Q: What does DD-PBE0 on HSE06 geometries give for a native silicon interstitial (Si_i) in 3C-carborundum (3C polytype, charge +1, spin 1/2, about Cs symmetry, nucleus: Si with 3 C at 1.75 to 1.95 Å and 4 Si at 2.14 to 2.48 Å, part of the defect and with the most spin) (remark: this charge is never the stable one; the state is in doubt; the isotropic part lacks core polarization)?
A: The ²⁹Si isotropic hf coupling (Axx + Ayy + Azz)/3 is -546 MHz and the anisotropic ²⁹Si hyperfine constant b (A∥ = a + 2b) is -45.6 MHz.

Q: What does DD-PBE0 on HSE06 geometries give for a native silicon interstitial next to substitutional boron (Si_i–B_Si) in diamond cubic elemental silicon (charge 0, spin 1/2, about Cs symmetry, nucleus: Si with 1 B at 1.98 Å and 3 Si at 2.36 to 2.53 Å, part of the defect, 1.98 Å from the atom with the most spin) (remark: this charge is never the stable one; the isotropic part lacks core polarization)?
A: The ²⁹Si isotropic hf coupling (Axx + Ayy + Azz)/3 is -26.0 MHz and the anisotropic ²⁹Si hyperfine constant b (A∥ = a + 2b) is -10.2 MHz.